Calculated properties

Crystal, System, Method, Remark, "Interfacial Sc–Mo contact density (Sc in the film, Mo in the electrode) [per nm²]", min. contact length (film Sc to electrode Mo) [Å], Average Sc(film)–Mo(electrode) contact distance [Å]
short-circuited Mo(110)/wurtzite Al0.67Sc0.33N(0001)/Mo(110) capacitor, "8 cation planes thick, ordered alloy with zigzag chains of the rarer cation, bcc Mo strained to fit the film, abrupt single-domain model, with 1 N removed and 1 O added for each outermost cation at its top interface, polarized away from the top interface, at the interface that the polarization points toward", r²SCAN+rVV10, not checked against measurements, 16.9, 2.77, 3.46